the reaction Rh(EtCp)(cod)* → Rh(cyclo[C(CHCH3)CHCHCHCH])(cod)* + H* on Rh(111) precovered with 10.2 H per nm² (1.57 nm² cell, cod: 1,5-cyclooctadiene) was studied in harmonic transition-state theory on optB88-vdW//rev-vdW-DF2 (remark: the same calculation in rev-vdW-DF2 missed its lab check on clean surfaces' barriers; may be too fast, as any rise to the separated fragments isn't counted), where its 200 °C forward rate constant, log10(k/s⁻¹) equals 8.1, its 300 °C forward rate constant, log10(k/s⁻¹) equals 8.9 and its 400 °C forward rate constant, log10(k/s⁻¹) equals 9.5.

Within RPBE//r²SCAN+rVV10, the etch step HF(g) → F (on 1 Y) + H (on 1 O) (HF splitting its H-F bond, starting over Y and O) on hydroxylated bixbyite Y2O3(111), with 3.1 bridging OH per nm² (periodic surface cell, 1.94 nm² in area) (remark: not checked against measurements) is found to have an energy of reaction, separated reactants to product of -1.42 eV.

Within RPBE on r²SCAN geometries, Ti migration by the vacancy mechanism in Mo3Al [Pm-3n] (on Mo's site, paired with a vacancy of Mo) (remark: not checked against measurements) is found to have an impurity–vacancy binding energy (positive if attractive) of 0.13 eV.

Within RPBE on r²SCAN geometries, In diffusion via vacancies in Ta₂N [P3̄1m] (Ta-site species + V_Ta pair, chemical-potential range cut off by elemental precipitation or spontaneous vacancies, stability against other compounds not imposed) (remark: the same calculation in r2SCAN missed its lab check; diffusion in real samples may be far faster) is found to have an activation energy of diffusion with equilibrium vacancies, Ta-rich of 5.58 eV and an activation energy of diffusion with equilibrium vacancies, N-rich of 4.40 eV.

gaseous Cu(Me-amd)2 (name: bis(N,N'-dimethylacetamidinato)copper) was studied in r²SCAN-D4//ωB97X-D3(BJ) (remark: not checked against measurements), where its first vertical ionization energy equals 6.35 eV and its vertical photodetachment energy of the anion in its rearranged form equals 2.37 eV.

One Xe atom in normal-density SiO₂ continuous random network generated by bond switching (at one cell's bottleneck, in a ring of 8 Si and 8 O atoms, centred 2.06 Å from the nearest atom of the undisturbed glass, closest contact Xe to O 2.81 Å) was studied in transition-state theory on r²SCAN+rVV10 (remark: not checked against measurements; the glass is a bond-switching model; uncertain by an order of magnitude or more; a real film may be far more permeable), where its log10 P at 25 °C for that cell (dilute-gas permeability P in mol/(m·s·Pa)) equals -56.7, its log10 P at 200 °C for that cell (dilute-gas permeability P in mol/(m·s·Pa)) equals -41.1, its log10 P at 400 °C for that cell (dilute-gas permeability P in mol/(m·s·Pa)) equals -33.2 and its log10 P at 900 °C for that cell (dilute-gas permeability P in mol/(m·s·Pa)) equals -25.1.

An O vacancy with 2 N in place of 2 O beside it (charge +5; spin moment 1 μB; 1.4 Å into the amorphous InGaZnO4 from the interface; nearest its centre are O at 1.6 Å, O at 2.1 Å and N at 2.1 Å) in a stack of amorphous InGaZnO₄ with an amorphous SiO₂ overlayer was studied in PBEsol on HSE06 geometries (remark: atoms' shifts narrowly missed their lab check; one small model of the interface; includes a wider rearrangement of the stack; an unsure alignment; atoms move off their sites; the defect has rebonded away from its first site), where its defect-induced initial-state In 3d CLS of a single atom at 3.0 Å from the centre of the defect equals 1.30 eV, its defect-induced initial-state O 1s CLS of a single atom at 3.0 Å from the centre of the defect equals 0.43 eV, its defect-induced initial-state Si 2p CLS of a single atom at 3.5 Å from the centre of the defect equals 0.13 eV, its defect-induced initial-state O 1s CLS of a single atom at 3.6 Å from the centre of the defect equals 0.70 eV, its initial-state contribution to the defect-induced O 1s binding-energy shift ΔE_B of an individual atom 3.7 Å from the defect center (algebraically lower of 2 distinct shifts at that distance) equals 0.12 eV and its change in O 1s binding energy on introducing the defect (initial-state model, single atom, higher in value of 2 kinds of site 3.7 Å from the defect centre) equals 0.46 eV.

Within r2SCAN meta-GGA, an O atom (bonded to 4 In; 2.90 Å from the defect) at interstitial H (charge -1; as H on metal; nearest metals In at 1.8 Å, In at 2.3 Å, In at 2.7 Å, In at 3.0 Å and Ga at 3.2 Å) in amorphous 3:1:1 indium-gallium-zinc oxide (remark: not checked against measurements; a learned potential made the glass; usually not the lowest form at this charge; without the cell's charged background, about 0.2 eV higher per unit of positive charge; with the core hole its sign may differ) is found to have an initial-state O 1s core-level binding energy shift relative to the O average in the defect-free film of -0.08 eV and a change in the atom's initial-state O 1s binding energy on introducing the defect of -0.11 eV.